Relaxed structures from a DFT study of Fe on Ga's site next to Li on Ga's site in Ga2O3 (C2/m)

They can include metastable forms and reference structures, such as a clean host or a free molecule. Learned potentials proposed many of the starting structures, and made any amorphous part.

A periodic cell (FeGa66LiO102, net moment 5 μB), relaxed in HSE06:
170
Lattice="-3.3664 -4.563 -11.2802 -1.3865 -12.168 5.6401 -10.8923 6.084 -5.6401" pbc="T T T"
Ga -13.563 1.519 -15.257
O -13.118 -4.557 -13.474
O -13.116 -1.514 -13.487
O -13.11 1.52 -13.483
Ga -10.194 -3.031 -12.948
Ga -10.205 0.013 -12.931
O -9.219 -4.554 -12.636
O -9.216 -1.509 -12.647
Ga -13.446 -6.082 -12.321
Ga -13.452 -3.028 -12.335
Ga -13.45 0.006 -12.325
O -11.553 -3.034 -11.66
O -11.539 -6.079 -11.643
O -5.416 -4.568 -11.632
O -11.553 0.002 -11.642
O -13.584 -7.576 -10.882
O -7.466 -6.087 -10.916
O -13.592 -4.58 -10.892
O -7.468 -3.044 -10.911
O -13.608 -1.524 -10.917
Ga -11.687 -7.645 -10.298
Ga -11.692 -4.497 -10.283
Ga -11.708 -10.653 -10.22
Ga -5.571 -6.086 -10.245
Ga -5.581 -3.05 -10.226
Ga -11.717 -1.503 -10.215
Ga -11.709 1.536 -10.239
O -9.799 -7.589 -9.884
O -3.658 -6.085 -9.91
O -9.798 -4.57 -9.899
O -9.797 -1.522 -9.913
O -9.794 1.515 -9.915
Ga -8.805 -9.119 -9.624
Ga -8.791 -6.077 -9.608
Ga -8.806 -3.038 -9.606
Ga -8.81 -0.004 -9.612
O -12.049 -12.163 -9.068
O -12.003 -9.106 -9.067
O -5.912 -7.616 -9.1
O -11.953 -6.083 -9.053
O -5.916 -4.575 -9.074
O -12.035 -3.035 -9.08
O -5.895 -1.526 -9.07
O -12.05 0.014 -9.073
O -12.036 3.054 -9.088
O -8.291 -3.022 -7.853
O -8.345 -12.167 -7.842
O -8.33 -9.12 -7.833
O -8.287 -6.102 -7.843
O -8.346 0.003 -7.842
Ga -5.458 -10.655 -7.307
Ga -11.553 -9.092 -7.291
Ga -5.466 -7.61 -7.332
Ga -5.475 -4.567 -7.296
Ga -11.544 -3.115 -7.292
Ga -5.436 -1.521 -7.291
Ga -11.579 -0.016 -7.299
Ga -11.584 3.041 -7.314
Li -11.548 -6.056 -7.086
O -4.467 -12.172 -7.007
O -10.589 -10.639 -7.013
O -4.48 -9.124 -7.006
O -10.403 -7.646 -6.99
O -4.487 -6.095 -7.006
O -10.532 -4.559 -7.001
O -4.469 -3.057 -7.013
O -10.595 -1.532 -7.02
O -10.599 1.518 -7.012
O -10.594 4.559 -6.995
Ga -8.687 -13.695 -6.685
Ga -8.688 -10.671 -6.662
Fe -8.7 -7.616 -6.69
Ga -8.719 -4.545 -6.702
Ga -2.546 -3.035 -6.686
Ga -8.688 -1.521 -6.686
Ga -8.684 1.519 -6.684
O -6.876 -7.623 -6.072
O -6.798 -13.696 -6.007
O -6.8 -10.653 -6.002
O -12.911 -9.118 -6.024
O -6.821 -4.57 -5.999
O -6.787 -1.508 -5.999
O -6.787 1.524 -6.001
O -12.996 -6.093 -5.901
O -8.848 -12.176 -5.269
O -8.835 -6.127 -5.264
O -2.71 -4.569 -5.278
O -8.835 -3.014 -5.256
O -2.74 -1.574 -5.276
O -8.846 0.01 -5.272
O -8.842 3.047 -5.274
O -8.838 -9.158 -5.249
Ga -6.957 -12.185 -4.59
Ga -6.973 -9.157 -4.566
Ga -13.114 -7.56 -4.604
Ga -6.978 -6.064 -4.58
Ga -6.969 -3.03 -4.595
Ga -6.954 0.005 -4.597
Ga -6.954 3.045 -4.592
O -5.05 -15.217 -4.271
O -5.047 -12.17 -4.283
O -5.057 -9.122 -4.296
O -11.183 -7.612 -4.28
O -5.061 -6.087 -4.29
O -5.063 -3.051 -4.261
O -11.179 -1.519 -4.263
O -5.045 0.004 -4.26
O -11.18 1.52 -4.268
O -11.181 -4.563 -4.236
Ga -4.074 -13.695 -3.978
Ga -4.076 -10.643 -3.981
Ga -10.209 -9.129 -3.97
Ga -4.067 -7.604 -3.984
Ga -10.209 -6.09 -3.995
Ga -4.063 -4.566 -3.99
Ga -10.194 -3.043 -3.979
Ga -4.068 -1.527 -3.984
Ga -10.191 0 -3.979
Ga -10.194 3.043 -3.987
O -7.283 -10.669 -3.419
O -7.275 -7.61 -3.447
O -7.313 -4.556 -3.428
O -7.293 -1.51 -3.429
O -7.297 1.527 -3.435
O -3.587 -13.692 -2.217
O -3.588 -10.65 -2.222
O -9.731 -9.127 -2.202
O -3.612 -7.606 -2.214
O -9.736 -6.092 -2.211
O -3.616 -4.569 -2.212
O -9.741 -3.04 -2.192
O -3.621 -1.525 -2.204
O -3.612 1.523 -2.201
Ga -6.833 -7.613 -1.661
Ga -6.828 -4.565 -1.666
Ga -6.828 -1.514 -1.662
Ga -6.811 -10.664 -1.641
O -5.816 -12.179 -1.365
O -5.842 -9.128 -1.381
O -5.854 -6.087 -1.372
O -5.857 -3.043 -1.352
O -11.984 -4.56 -1.341
Ga -3.934 -6.092 -1.05
Ga -10.077 -4.574 -1.063
Ga -3.934 -3.045 -1.052
Ga -3.87 -12.17 -1.039
Ga -3.918 -9.135 -1.046
Ga -10.069 -7.607 -1.047
Ga -3.935 0 -1.049
O -2.036 -9.119 -0.375
O -8.178 -7.599 -0.362
O -2.042 -6.08 -0.37
O -8.18 -4.564 -0.37
O -2.043 -3.045 -0.379
O -4.121 -10.608 0.359
O -4.095 -7.594 0.36
O -10.226 -6.07 0.374
O -4.101 -4.56 0.362
Ga -2.207 -10.687 1.023
Ga -2.198 -7.627 1.033
Ga -2.198 -4.577 1.028
O -6.434 -9.115 1.378
O -6.423 -6.076 1.38
Ga -5.441 -10.64 1.658
Ga -5.431 -7.603 1.66
O -2.537 -9.14 2.195
O -2.543 -6.091 2.198
O -2.578 -12.165 2.26
Ga -2.079 -12.169 4.004
Ga -2.088 -9.133 3.968

A periodic cell (FeGa66LiO102, charge -1, net moment 4 μB), relaxed in HSE06:
170
Lattice="-3.3664 -4.563 -11.2802 -1.3865 -12.168 5.6401 -10.8923 6.084 -5.6401" pbc="T T T"
Ga -13.541 1.525 -15.269
O -13.132 -4.552 -13.494
O -13.131 -1.525 -13.485
O -13.116 1.521 -13.486
Ga -10.205 0.007 -12.952
Ga -10.201 -3.034 -12.937
O -9.216 -4.556 -12.651
O -9.213 -1.511 -12.646
Ga -13.439 -6.08 -12.331
Ga -13.451 -3.041 -12.322
Ga -13.443 -0.001 -12.332
O -11.571 -6.039 -11.67
O -11.549 0 -11.651
O -5.402 -4.545 -11.649
O -11.552 -3.03 -11.648
O -13.595 -7.589 -10.926
O -7.462 -6.069 -10.916
O -13.611 -4.542 -10.918
O -7.455 -3.034 -10.92
O -13.606 -1.515 -10.911
Ga -11.67 -10.634 -10.215
Ga -11.687 -7.605 -10.222
Ga -5.575 -6.084 -10.244
Ga -11.709 -4.568 -10.238
Ga -5.561 -3.043 -10.24
Ga -11.71 -1.526 -10.24
Ga -11.715 1.516 -10.241
O -9.873 -7.584 -9.943
O -3.654 -6.07 -9.909
O -9.799 -4.574 -9.9
O -9.793 -1.536 -9.911
O -9.801 1.504 -9.91
Li -8.859 -9.095 -9.75
Ga -8.852 -6.161 -9.653
Ga -8.804 -3.064 -9.632
Ga -8.815 -0.015 -9.61
O -12.104 -12.177 -9.065
O -12.141 -9.119 -9.071
O -5.906 -7.592 -9.071
O -12.113 -6.061 -9.068
O -5.901 -4.557 -9.08
O -12.052 -3.042 -9.077
O -5.899 -1.523 -9.075
O -12.036 -0.008 -9.083
O -12.032 3.039 -9.084
O -8.356 -6.1 -7.858
O -8.338 -3.042 -7.855
O -8.359 -12.131 -7.831
O -8.35 -0.002 -7.839
O -8.408 -8.952 -7.702
Ga -5.454 -10.647 -7.298
Ga -11.595 -9.124 -7.335
Ga -5.453 -7.603 -7.305
Ga -11.603 -6.076 -7.315
Ga -5.452 -4.564 -7.306
Ga -11.594 -3.045 -7.303
Ga -5.453 -1.524 -7.296
Ga -11.593 -0.01 -7.302
Ga -11.587 3.044 -7.303
O -4.466 -12.164 -7.003
O -10.606 -10.635 -6.998
O -4.477 -9.123 -6.996
O -10.611 -7.601 -6.993
O -4.47 -6.083 -7.005
O -10.596 -4.567 -7.017
O -4.467 -3.044 -7.01
O -10.593 -1.532 -7.021
O -10.605 1.515 -7.021
O -10.591 4.565 -7.023
Ga -8.681 -13.681 -6.699
Fe -8.697 -7.623 -6.685
Ga -8.68 -4.563 -6.722
Ga -2.547 -3.041 -6.692
Ga -8.686 -1.525 -6.686
Ga -8.698 1.518 -6.669
Ga -8.713 -10.654 -6.634
O -6.791 -13.678 -6.007
O -6.808 -10.63 -6.003
O -12.934 -9.123 -6.016
O -6.802 -7.608 -5.998
O -12.937 -6.085 -6.006
O -6.81 -4.58 -6.013
O -6.804 -1.525 -6.005
O -6.802 1.512 -5.995
O -8.848 -12.167 -5.259
O -8.857 -6.158 -5.321
O -2.708 -4.561 -5.289
O -8.85 -3.059 -5.283
O -2.716 -1.521 -5.27
O -8.862 -0.004 -5.271
O -8.864 3.026 -5.269
O -8.855 -9.149 -5.223
Ga -6.949 -12.172 -4.586
Ga -6.956 -9.13 -4.57
Ga -13.105 -7.61 -4.602
Ga -6.947 -6.087 -4.585
Ga -6.967 -3.045 -4.584
Ga -6.964 0.004 -4.586
Ga -6.96 3.054 -4.584
O -5.029 -15.202 -4.273
O -5.036 -12.162 -4.267
O -5.043 -9.118 -4.259
O -11.191 -7.618 -4.276
O -5.042 -6.083 -4.29
O -11.171 -4.577 -4.289
O -5.052 -3.038 -4.294
O -11.19 -1.529 -4.273
O -5.046 0.008 -4.264
O -11.22 1.524 -4.277
Ga -4.034 -13.682 -3.984
Ga -4.049 -10.638 -3.971
Ga -10.22 -9.14 -3.955
Ga -4.05 -7.596 -3.962
Ga -10.201 -6.104 -3.991
Ga -4.057 -4.556 -3.997
Ga -10.2 -3.045 -3.988
Ga -4.064 -1.518 -3.969
Ga -10.227 0.008 -3.989
Ga -10.221 3.038 -3.985
O -7.284 -10.655 -3.425
O -7.293 -7.604 -3.431
O -7.307 -4.574 -3.438
O -7.301 -1.518 -3.436
O -7.297 1.524 -3.43
O -3.556 -4.56 -2.255
O -3.616 -13.679 -2.198
O -3.615 -10.634 -2.192
O -9.746 -9.137 -2.193
O -3.604 -7.589 -2.189
O -9.735 -6.092 -2.224
O -9.747 -3.039 -2.216
O -3.601 -1.528 -2.2
O -3.597 1.524 -2.202
Ga -6.839 -1.517 -1.654
Ga -6.842 -10.647 -1.645
Ga -6.84 -7.6 -1.646
Ga -6.836 -4.561 -1.638
O -5.857 -12.17 -1.36
O -5.858 -9.126 -1.364
O -5.847 -6.083 -1.405
O -11.979 -4.564 -1.375
O -5.846 -3.036 -1.422
Ga -10.06 -4.565 -1.051
Ga -3.943 -12.159 -1.039
Ga -3.944 -9.103 -1.029
Ga -10.069 -7.603 -1.037
Ga -3.936 -6.036 -1.016
Ga -3.933 -3.079 -1.023
Ga -3.935 -0.012 -1.041
O -2.041 -9.142 -0.365
O -8.199 -7.636 -0.375
O -2.017 -6.129 -0.362
O -8.208 -4.563 -0.388
O -2.014 -2.994 -0.368
O -4.035 -4.556 0.268
O -4.101 -10.65 0.372
O -4.102 -7.616 0.378
O -10.226 -6.09 0.351
Ga -2.206 -10.647 1.042
Ga -2.22 -7.598 1.044
Ga -2.275 -4.558 1.04
O -6.434 -9.106 1.39
O -6.487 -6.074 1.378
Ga -5.452 -10.625 1.664
Ga -5.486 -7.519 1.656
O -2.532 -12.169 2.202
O -2.526 -9.132 2.206
O -2.555 -6.084 2.217
Ga -2.077 -12.169 3.978
Ga -2.074 -9.127 3.98

A periodic cell (FeGa66LiO102, charge -2, net moment 5 μB), relaxed in HSE06:
170
Lattice="-3.3664 -4.563 -11.2802 -1.3865 -12.168 5.6401 -10.8923 6.084 -5.6401" pbc="T T T"
Ga -13.539 1.52 -15.257
O -13.105 -4.569 -13.487
O -13.107 -1.53 -13.483
O -13.09 1.52 -13.479
Ga -10.209 -3.034 -12.937
Ga -10.185 0.026 -12.942
O -9.228 -1.52 -12.655
O -9.23 -4.563 -12.647
Ga -13.467 -6.087 -12.33
Ga -13.463 -3.051 -12.326
Ga -13.432 -0.004 -12.322
O -11.566 -6.085 -11.654
O -5.399 -4.578 -11.64
O -11.565 -3.05 -11.647
O -11.557 -0.015 -11.639
O -13.613 -7.604 -10.925
O -7.464 -6.091 -10.908
O -13.619 -4.566 -10.919
O -7.462 -3.09 -10.898
O -13.613 -1.525 -10.915
Ga -11.7 -10.654 -10.225
Ga -11.719 -7.607 -10.241
Ga -5.557 -6.073 -10.238
Ga -11.724 -4.563 -10.242
Ga -5.567 -3.027 -10.234
Ga -11.719 -1.522 -10.239
Ga -11.692 1.518 -10.241
O -9.81 -7.604 -9.94
O -3.635 -6.081 -9.913
O -9.813 -4.568 -9.915
O -9.82 -1.536 -9.895
O -9.79 1.512 -9.893
Ga -8.805 -9.128 -9.615
Ga -8.817 -6.09 -9.614
Ga -8.813 -3.049 -9.623
Ga -8.792 -0.018 -9.641
O -12.07 -12.18 -9.085
O -12.075 -9.121 -9.098
O -5.861 -7.587 -9.084
O -12.067 -6.081 -9.086
O -5.881 -4.56 -9.073
O -12.067 -3.045 -9.079
O -5.868 -1.53 -9.057
O -12.058 0.001 -9.075
O -12.05 3.037 -9.072
O -8.219 -12.27 -7.891
O -8.223 -9.036 -7.926
O -8.349 -6.054 -7.854
O -8.366 -3.044 -7.842
O -8.376 -0.009 -7.841
Ga -5.466 -13.689 -7.3
Ga -5.523 -10.649 -7.269
Ga -11.591 -9.157 -7.311
Ga -5.446 -7.604 -7.297
Ga -11.602 -6.091 -7.31
Ga -5.438 -4.561 -7.297
Ga -11.599 -3.046 -7.308
Ga -5.435 -1.52 -7.293
Ga -11.593 -0.003 -7.304
Ga -11.585 3.041 -7.301
O -4.477 -12.166 -7.028
O -10.636 -10.643 -7.043
O -4.47 -9.136 -7.028
O -10.638 -7.611 -7.036
O -4.446 -6.079 -7.016
O -10.616 -4.567 -7.018
O -4.447 -3.043 -6.992
O -10.613 -1.527 -7.011
O -10.608 1.517 -7.005
O -10.6 4.562 -7.009
Li -8.668 -10.668 -6.754
Ga -8.678 -13.621 -6.694
Fe -8.676 -7.701 -6.721
Ga -8.691 -4.577 -6.679
Ga -2.538 -3.042 -6.677
Ga -8.692 -1.525 -6.688
Ga -8.69 1.516 -6.696
O -6.768 -13.737 -5.986
O -12.945 -9.117 -5.994
O -6.74 -7.565 -5.979
O -12.942 -6.076 -6.003
O -6.78 -4.538 -6.007
O -6.79 -1.518 -6.004
O -6.802 1.514 -5.999
O -6.719 -10.647 -5.898
O -8.835 -6.012 -5.257
O -2.703 -4.56 -5.273
O -8.85 -3.029 -5.276
O -2.71 -1.511 -5.263
O -8.853 -0.005 -5.272
O -8.849 3.035 -5.277
O -8.83 -12.32 -5.213
O -8.823 -9.002 -5.201
Ga -6.993 -12.14 -4.62
Ga -6.987 -9.154 -4.615
Ga -13.093 -7.61 -4.592
Ga -6.956 -6.095 -4.598
Ga -6.951 -3.044 -4.602
Ga -6.96 0.001 -4.594
Ga -6.959 3.041 -4.591
O -5.024 -15.221 -4.262
O -11.193 -7.603 -4.261
O -5.03 -6.064 -4.264
O -11.182 -4.571 -4.276
O -5.033 -3.028 -4.263
O -11.182 -1.526 -4.282
O -5.046 0.011 -4.257
O -11.174 1.521 -4.279
O -5.046 -12.177 -4.239
O -5.046 -9.116 -4.236
Ga -4.059 -13.689 -3.974
Ga -4.08 -10.646 -3.979
Ga -10.175 -9.128 -3.998
Ga -4.068 -7.598 -3.974
Ga -10.182 -6.092 -3.994
Ga -4.044 -4.55 -3.975
Ga -10.2 -3.048 -3.987
Ga -4.053 -1.505 -3.967
Ga -10.203 -0.005 -3.979
Ga -10.188 3.039 -3.979
O -7.324 -10.651 -3.396
O -7.258 -7.592 -3.419
O -7.274 -4.554 -3.436
O -7.292 -1.523 -3.438
O -7.306 1.516 -3.433
O -3.597 -13.687 -2.195
O -3.603 -10.643 -2.199
O -9.759 -9.13 -2.2
O -3.594 -7.595 -2.201
O -9.74 -6.087 -2.211
O -3.59 -4.553 -2.202
O -9.743 -3.044 -2.212
O -3.602 -1.512 -2.192
O -3.608 1.511 -2.185
Ga -6.822 -7.601 -1.653
Ga -6.83 -4.559 -1.662
Ga -6.847 -1.519 -1.66
Ga -6.834 -10.645 -1.648
O -5.843 -9.126 -1.353
O -5.839 -6.074 -1.364
O -11.985 -4.565 -1.379
O -5.848 -3.034 -1.376
O -5.845 -12.164 -1.339
Ga -10.068 -7.608 -1.053
Ga -10.074 -4.568 -1.053
Ga -3.936 -12.161 -1.038
Ga -3.934 -9.117 -1.038
Ga -3.929 -6.077 -1.035
Ga -3.932 -3.036 -1.035
Ga -3.943 0.015 -1.024
O -2.046 -9.128 -0.37
O -8.182 -7.606 -0.372
O -2.038 -6.08 -0.364
O -8.185 -4.562 -0.38
O -2.035 -3.036 -0.366
O -4.098 -10.643 0.38
O -4.093 -7.6 0.362
O -10.229 -6.088 0.355
O -4.089 -4.556 0.352
Ga -2.202 -10.653 1.044
Ga -2.214 -7.604 1.058
Ga -2.205 -4.559 1.058
O -6.441 -9.125 1.354
O -6.423 -6.09 1.354
Ga -5.444 -10.63 1.684
Ga -5.426 -7.609 1.705
O -2.545 -12.172 2.208
O -2.505 -9.141 2.193
O -2.514 -6.081 2.203
Ga -2.083 -12.169 3.982

A periodic cell (FeGa66LiO102, net moment 5 μB), relaxed in DD-r2SCAN (26.5% exact exchange):
170
Lattice="-3.3153 -4.5262 -11.2031 -1.3831 -12.0698 5.6015 -10.7797 6.0349 -5.6015" pbc="T T T"
Ga -13.404 1.506 -15.155
O -12.961 -4.522 -13.383
O -12.961 -1.503 -13.396
O -12.954 1.507 -13.394
Ga -10.08 -3.006 -12.86
Ga -10.092 0.014 -12.845
O -9.109 -4.518 -12.552
O -9.105 -1.496 -12.564
Ga -13.3 -3.005 -12.25
Ga -13.296 -6.034 -12.237
Ga -13.299 0.005 -12.241
O -11.408 -6.031 -11.558
O -5.343 -4.532 -11.551
O -11.42 -3.01 -11.577
O -11.422 0.001 -11.56
O -13.439 -7.518 -10.813
O -7.379 -6.039 -10.846
O -13.446 -4.545 -10.821
O -7.381 -3.02 -10.841
O -13.462 -1.513 -10.847
Ga -11.582 -10.57 -10.152
Ga -11.561 -7.587 -10.228
Ga -5.503 -6.039 -10.176
Ga -11.564 -4.461 -10.212
Ga -5.513 -3.026 -10.158
Ga -11.582 1.523 -10.17
Ga -11.59 -1.491 -10.147
O -9.693 -7.529 -9.816
O -3.609 -6.037 -9.84
O -9.691 -4.534 -9.828
O -9.69 -1.511 -9.844
O -9.687 1.502 -9.845
Ga -8.702 -9.046 -9.561
Ga -8.687 -6.029 -9.542
Ga -8.702 -3.015 -9.54
Ga -8.706 -0.005 -9.547
O -11.928 -12.067 -9.007
O -11.884 -9.036 -9.008
O -5.848 -7.556 -9.036
O -11.837 -6.037 -8.988
O -5.852 -4.54 -9.013
O -11.916 -3.011 -9.019
O -5.831 -1.514 -9.009
O -11.928 0.014 -9.012
O -11.916 3.029 -9.026
O -8.246 -12.069 -7.79
O -8.237 -9.046 -7.782
O -8.187 -6.054 -7.791
O -8.189 -2.999 -7.8
O -8.246 0.002 -7.789
Ga -5.398 -10.571 -7.258
Ga -5.402 -7.549 -7.281
Ga -11.462 -0.018 -7.25
Ga -11.468 3.015 -7.265
Ga -11.439 -9.015 -7.244
Ga -5.415 -4.531 -7.248
Ga -11.431 -3.092 -7.244
Ga -5.376 -1.51 -7.243
O -4.41 -12.076 -6.962
O -10.477 -10.551 -6.969
O -4.421 -9.054 -6.96
Li -11.43 -6.005 -7.041
O -4.428 -6.045 -6.961
O -10.417 -4.521 -6.956
O -4.412 -3.033 -6.969
O -10.482 -1.523 -6.976
O -10.485 1.505 -6.968
O -10.481 4.521 -6.951
O -10.308 -7.577 -6.945
Ga -8.619 -4.509 -6.657
Ga -8.592 -13.585 -6.64
Ga -8.596 -10.585 -6.619
Fe -8.605 -7.553 -6.639
Ga -2.509 -3.011 -6.642
Ga -8.593 -1.511 -6.64
Ga -8.588 1.506 -6.638
O -6.722 -13.585 -5.964
O -6.724 -10.565 -5.96
O -12.778 -9.046 -5.98
O -6.789 -7.562 -6.021
O -6.742 -4.535 -5.954
O -6.709 -1.497 -5.955
O -6.71 1.51 -5.958
O -12.859 -6.044 -5.861
O -8.759 -12.077 -5.237
O -8.75 -9.08 -5.219
O -8.744 -6.078 -5.232
O -2.678 -4.532 -5.247
O -8.743 -2.991 -5.225
O -2.706 -1.56 -5.246
O -8.755 0.008 -5.241
O -8.752 3.021 -5.243
Ga -6.886 -12.086 -4.561
Ga -12.983 -7.5 -4.576
Ga -6.895 -3.006 -4.564
Ga -6.881 0.003 -4.567
Ga -6.882 3.018 -4.563
Ga -6.898 -9.083 -4.536
Ga -6.901 -6.016 -4.548
O -4.994 -12.072 -4.254
O -5.003 -9.047 -4.265
O -5.005 -6.038 -4.258
O -4.998 -15.097 -4.242
O -11.074 -7.552 -4.242
O -11.071 -4.525 -4.203
O -5.008 -3.026 -4.23
O -11.068 -1.507 -4.231
O -4.991 0.004 -4.229
O -11.069 1.507 -4.236
Ga -4.027 -13.587 -3.955
Ga -4.026 -10.557 -3.956
Ga -4.014 -7.543 -3.957
Ga -10.104 -6.041 -3.969
Ga -4.011 -4.529 -3.963
Ga -10.085 -3.018 -3.953
Ga -4.016 -1.515 -3.957
Ga -10.082 -0.001 -3.951
Ga -10.085 3.017 -3.96
Ga -10.101 -9.056 -3.942
O -7.216 -10.582 -3.396
O -7.208 -7.549 -3.423
O -7.245 -4.52 -3.406
O -7.225 -1.498 -3.405
O -7.23 1.514 -3.412
O -3.543 -13.583 -2.206
O -3.544 -10.564 -2.21
O -9.626 -9.055 -2.188
O -3.565 -7.545 -2.199
O -9.632 -6.043 -2.198
O -3.57 -4.532 -2.197
O -9.635 -3.016 -2.179
O -3.575 -1.513 -2.19
O -3.567 1.51 -2.187
Ga -6.771 -7.552 -1.651
Ga -6.766 -4.529 -1.656
Ga -6.766 -1.503 -1.65
Ga -6.749 -10.579 -1.632
O -5.756 -12.081 -1.36
O -5.782 -9.055 -1.376
O -5.793 -6.039 -1.366
O -11.867 -4.524 -1.337
O -5.797 -3.019 -1.346
Ga -9.978 -4.538 -1.056
Ga -3.829 -12.073 -1.035
Ga -3.878 -9.062 -1.04
Ga -9.971 -7.546 -1.041
Ga -3.893 -6.043 -1.043
Ga -3.894 -3.021 -1.044
Ga -3.894 -0.001 -1.043
O -2.015 -9.045 -0.369
O -8.098 -7.539 -0.357
O -2.02 -6.032 -0.364
O -8.1 -4.529 -0.366
O -2.02 -3.021 -0.372
O -4.085 -10.524 0.351
O -4.06 -7.533 0.352
O -10.133 -6.023 0.365
O -4.065 -4.524 0.356
Ga -2.188 -10.6 1.013
Ga -2.181 -7.565 1.025
Ga -2.18 -4.54 1.02
O -6.377 -9.043 1.37
O -6.367 -6.029 1.371
Ga -5.386 -10.555 1.646
Ga -5.378 -7.543 1.647
O -2.566 -12.067 2.242
O -2.526 -9.066 2.18
O -2.532 -6.042 2.183
Ga -2.081 -9.061 3.939
Ga -2.072 -12.072 3.974

A periodic cell (FeGa66LiO102, charge -1, net moment 4 μB), relaxed in DD-r2SCAN (26.5% exact exchange):
170
Lattice="-3.3153 -4.5262 -11.2031 -1.3831 -12.0698 5.6015 -10.7797 6.0349 -5.6015" pbc="T T T"
Ga -13.38 1.513 -15.161
O -12.974 -4.516 -13.403
O -12.974 -1.514 -13.393
O -12.959 1.509 -13.391
Ga -10.087 -3.013 -12.85
Ga -10.093 0.001 -12.866
O -9.104 -4.521 -12.566
O -9.102 -1.503 -12.563
Ga -13.289 -6.031 -12.247
Ga -13.299 -3.018 -12.237
Ga -13.291 -0.001 -12.245
O -11.438 -5.994 -11.586
O -5.327 -4.51 -11.564
O -11.419 -3.008 -11.565
O -11.417 -0.003 -11.567
O -13.452 -7.53 -10.856
O -7.372 -6.02 -10.843
O -13.464 -4.508 -10.848
O -7.368 -3.012 -10.847
O -13.459 -1.504 -10.839
Ga -11.565 -7.548 -10.154
Ga -5.504 -6.034 -10.171
Ga -11.58 -4.535 -10.169
Ga -5.491 -3.018 -10.168
Ga -11.582 -1.516 -10.169
Ga -11.586 1.503 -10.171
Ga -11.55 -10.551 -10.148
O -9.766 -7.522 -9.866
O -3.602 -6.021 -9.838
O -9.69 -4.541 -9.828
O -9.684 -1.527 -9.84
O -9.689 1.493 -9.842
Li -8.763 -9.023 -9.694
Ga -8.742 -6.114 -9.583
Ga -8.699 -3.043 -9.562
Ga -8.71 -0.017 -9.544
O -11.985 -12.082 -9.005
O -12.025 -9.05 -9.012
O -5.837 -7.529 -9.005
O -11.994 -6.015 -9.008
O -5.835 -4.519 -9.014
O -11.929 -3.021 -9.014
O -5.836 -1.51 -9.011
O -11.911 -0.009 -9.02
O -11.906 3.014 -9.022
O -8.255 -12.045 -7.78
O -8.251 -6.053 -7.802
O -8.24 -3.021 -7.797
O -8.25 -0.004 -7.786
O -8.268 -8.938 -7.682
Ga -11.483 -9.061 -7.289
Ga -5.388 -7.541 -7.252
Ga -11.488 -6.033 -7.269
Ga -5.392 -4.526 -7.253
Ga -11.476 -3.025 -7.252
Ga -11.477 -0.012 -7.251
Ga -11.471 3.016 -7.253
Ga -5.383 -13.581 -7.25
Ga -5.394 -10.563 -7.244
Ga -5.393 -1.51 -7.245
O -4.409 -12.068 -6.957
O -10.495 -10.557 -6.953
O -10.499 -7.551 -6.963
O -4.41 -6.032 -6.957
O -10.483 -4.537 -6.971
O -4.409 -3.018 -6.963
O -10.48 -1.522 -6.974
O -10.491 1.5 -6.976
O -10.477 4.525 -6.979
O -4.418 -9.052 -6.949
Ga -8.586 -13.578 -6.65
Ga -8.586 -4.528 -6.664
Ga -8.617 -10.584 -6.595
Fe -8.603 -7.561 -6.638
Ga -2.51 -3.016 -6.642
Ga -8.592 -1.514 -6.638
Ga -8.602 1.505 -6.626
O -6.714 -13.57 -5.96
O -6.728 -10.553 -5.953
O -12.798 -9.052 -5.97
O -12.801 -6.039 -5.962
O -6.729 -4.54 -5.965
O -6.726 -1.511 -5.959
O -6.725 1.5 -5.953
O -6.715 -7.55 -5.949
O -8.762 -6.079 -5.269
O -2.674 -4.525 -5.253
O -8.758 -12.072 -5.228
O -8.765 -9.068 -5.214
O -8.76 -3.031 -5.248
O -2.682 -1.509 -5.236
O -8.771 -0.004 -5.239
O -8.774 3 -5.24
Ga -6.875 -12.074 -4.555
Ga -12.971 -7.547 -4.571
Ga -6.892 -3.02 -4.551
Ga -6.891 0.003 -4.556
Ga -6.888 3.028 -4.556
Ga -6.876 -9.056 -4.545
Ga -6.877 -6.034 -4.548
O -11.073 -7.551 -4.251
O -4.989 -6.034 -4.253
O -11.064 -4.535 -4.253
O -4.996 -3.013 -4.26
O -4.975 -15.08 -4.239
O -4.981 -12.065 -4.232
O -4.986 -9.046 -4.225
O -11.08 -1.514 -4.239
O -4.992 0.007 -4.233
O -11.109 1.512 -4.244
Ga -3.983 -13.573 -3.953
Ga -10.092 -6.046 -3.959
Ga -4.007 -4.52 -3.966
Ga -10.092 -3.018 -3.959
Ga -10.118 0.009 -3.961
Ga -10.112 3.013 -3.957
Ga -3.994 -10.555 -3.942
Ga -10.108 -9.063 -3.936
Ga -3.998 -7.535 -3.933
Ga -4.011 -1.506 -3.94
O -7.222 -10.566 -3.404
O -7.229 -7.546 -3.408
O -7.233 -4.532 -3.407
O -7.232 -1.505 -3.411
O -7.23 1.51 -3.407
O -3.569 -13.569 -2.181
O -3.566 -10.549 -2.176
O -9.641 -9.063 -2.185
O -3.555 -7.528 -2.174
O -9.633 -6.043 -2.205
O -3.509 -4.524 -2.236
O -9.643 -3.015 -2.2
O -3.552 -1.517 -2.184
O -3.55 1.507 -2.187
Ga -6.78 -10.56 -1.637
Ga -6.777 -7.54 -1.637
Ga -6.768 -4.524 -1.622
Ga -6.775 -1.506 -1.643
O -5.797 -12.07 -1.355
O -5.796 -9.053 -1.358
O -5.787 -6.037 -1.397
O -11.863 -4.529 -1.367
O -5.783 -3.011 -1.41
Ga -3.902 -12.061 -1.03
Ga -3.902 -9.03 -1.022
Ga -9.972 -7.544 -1.031
Ga -3.896 -5.99 -1.006
Ga -9.963 -4.529 -1.042
Ga -3.891 -3.054 -1.013
Ga -3.893 -0.014 -1.031
O -2.018 -9.069 -0.358
O -8.119 -7.575 -0.37
O -1.996 -6.079 -0.353
O -8.127 -4.527 -0.38
O -1.992 -2.972 -0.359
O -10.134 -6.043 0.345
O -4.002 -4.52 0.267
O -4.064 -10.565 0.366
O -4.065 -7.556 0.371
Ga -2.188 -10.561 1.036
Ga -2.203 -7.537 1.039
Ga -2.258 -4.521 1.038
O -6.377 -9.033 1.382
O -6.433 -6.03 1.374
Ga -5.428 -7.461 1.645
Ga -5.398 -10.54 1.653
O -2.517 -12.072 2.187
O -2.516 -9.058 2.193
O -2.544 -6.035 2.206
Ga -2.07 -12.073 3.952
